DFT-r2SCAN predicts that Ti4TaAg3Al2 (space group P4mm) has a mean density of states in a window of roughly ±0.2 eV centred on EF of 0.980 states/eV per atom.
rMS-RPBEl gives MnCu (space group P4/mmm) an average volume per atom of 12.9 A^3/atom.
DFT-r2SCAN predicts that RuPb2 (space group I4/mcm) (under 4.5 GPa) (remark: without LO-TO splitting) has a highest Γ-point phonon frequency of 192 1/cm.
DFT-HSE06 gives K3H3Br2ClI3 (space group P1) a calculated VBM–CBM gap of 4.90 eV.
DFT-r2SCAN gives NiZnGa (space group Imma) a lattice parameter along the a axis of 5.167 Å, a unit-cell edge length b of 5.864 Å, a c lattice constant of 5.842 Å, a ρ_calc of 7.272 g cm⁻³ and a nearest-neighbor distance averaged over all atoms of 2.439 Å.
optB88-vdW predicts that TaRu2RhAl2 (space group P4mm) has an average volume per atom of 14.5 A^3/atom.
DFT-r2SCAN predicts that CaAl2P2 (space group R-3m) has an electron effective mass m* of 0.36 m0.
DFT-PBEsol predicts that Sc4TiVNi6 (space group C2/m) (under 15 GPa) has a mean density of states in a window of roughly ±0.4 eV centred on EF of 0.867 states/eV per atom.
GAM predicts that Hf2Au2CuZnAl2 (space group P-4m2) has a mean density of states in a window of roughly ±0.2 eV centred on EF of 0.382 states/eV per atom.
PET-MAD-S 1.6 (machine-learned potential) predicts that Sr2Mg2Pt2Si3Ge (space group C2) has a heat of formation of -0.68 eV per atom.
DFT-HSE06 gives Sr3Sn2O7 (space group Cmmm) (on the lattice of Ba3Sn2O7) a calculated VBM–CBM gap of 3.29 eV.
r2SCAN+rVV10 predicts that SrCa2LaIr (space group P4/mmm) has a heat of formation of -0.28 eV per atom.
HSEsol+SOC predicts that Cs2GeP2 (space group Ibam) (-3.6% equibiaxial strain in (100), other strain components zero) has a calculated lowest direct bandgap of 2.251 eV, a strain energy per atom of 19.28 meV/atom and a mean in-plane stress σ∥ (positive = tensile) of -2.802 GPa.
DFT-HSE06 gives Ba3Zn2P4 (space group C2/m) a min. optical phonon freq. at Γ (imag. as negative) of 47.36 1/cm.
DFT (LDA) gives Nb2NiAl8 (space group P4/mmm) an average volume per atom of 15.0 A^3/atom.
DD-RSH-CAM predicts that CuNbO3 (space group C2/m) (+1.5% biaxial strain parallel to (100)) has a calculated VBM–CBM gap of 3.09 eV. As measured, unstrained CuNbO3 (monoclinic, C2/m) has a band gap of 2.0 eV.
DFT-r2SCAN gives Rh3PtAl4 (space group Pmmm) (under 3 GPa) a lattice parameter along the a axis of 3.177 Å, a unit-cell edge length b of 4.098 Å, a c lattice constant of 8.193 Å, a ρ_calc of 9.521 g cm⁻³, a nearest-neighbor distance averaged over all atoms of 2.574 Å and a shortest Al–neighbor distance in the first coordination shell of 2.557 Å.
DFT-PBEsol predicts that SrCaHgF6 (space group Imm2) has a total (electronic + ionic) dielectric constant of 9.3.
DD-r2SCANH predicts that CaNiF6 (space group R-3) has a calculated VBM–CBM gap of 6.72 eV.
DFT-HSE06 predicts that Sr2Cu2Ag (space group Immm) (remark: doubtful: it includes the strain energy of another functional's geometry) has a heat of formation of -0.08 eV per atom.
PET-OMat-S (machine-learned potential) predicts that europium digermanide (EuGe2) (space group I4/mmm) has an average volume per atom of 26.6 A^3/atom.
DFT-HSE06 predicts that MgHgSiGeP4 (space group I-4) has a ρ_calc of 4.333 g cm⁻³, a nearest-neighbor distance averaged over all atoms of 2.336 Å, a lattice parameter along the a axis of 5.692 Å, a c lattice constant of 10.63 Å, an average distance between Si and its 4 nearest neighbours of 2.254 Å and an average distance between Ge and its 4 nearest neighbours of 2.333 Å.
DFT-PBEsol gives YLuO3 (space group Pnma) (+3% biaxial strain parallel to (001)) an average volume per atom of 13.7 A^3/atom.
DFT-r2SCAN predicts that In4P3Sb (space group Amm2) (+1.5% biaxial strain in the (100) plane, other dimensions held) has a min. optical phonon freq. at Γ (imag. as negative) of 40.55 1/cm.
HSE03 gives L12 Fe3Ga (space group Pm-3m) (+1% biaxial strain parallel to (001)) (remark: without LO-TO splitting) a highest Γ-point phonon frequency of 292 1/cm.
DFT-PBEsol gives BaFeCoP2 (space group I-4m2) a lattice parameter along the a axis of 3.714 Å, a c lattice constant of 12.38 Å, a ρ_calc of 6.108 g cm⁻³ and a nearest-neighbor distance averaged over all atoms of 2.399 Å.
SevenNet-0 (machine-learned potential) gives La2Pt2Mg (space group Immm) (remark: doubtful: it relaxed to a cell whose proportions differ from the given one's by over 8%; without LO-TO splitting) a highest Γ-point phonon frequency of 232 1/cm.
DFT-HSE06 gives BaCdPb (space group P6_3/mmc) (remark: without LO-TO splitting) a highest Γ-point phonon frequency of 131 1/cm.
DFT-PBEsol predicts that YGaO3 (space group R3c) has a reciprocal of the direction-averaged inverse hole effective mass of 2.412 m0, a Hill-averaged shear modulus GH of 68.69 GPa, a VRH Young's modulus of 178.1 GPa, a maximum phonon frequency at Γ (simulation cell) of 666.6 1/cm, an energy relative to the composition-weighted average of Ga2O3 and Y2O3 in their R-3c forms of 3.454 meV/atom and a polycrystalline Poisson's ratio ν (Hill average) of 0.296.
SevenNet-l3i5 (machine-learned potential) gives Ti3MoCN3 (space group Pmm2) a bulk modulus K of 276 GPa.
r2SCAN+D3(BJ) gives PdS2Cl6 (space group P-1) (under 4 GPa) an average volume per atom of 21.3 A^3/atom.
DFT-PBEsol predicts that Nb2VMn3 (space group P4/mmm) (+3% biaxial strain parallel to (110)) has a min. optical phonon freq. at Γ (imag. as negative) of 88.55 1/cm.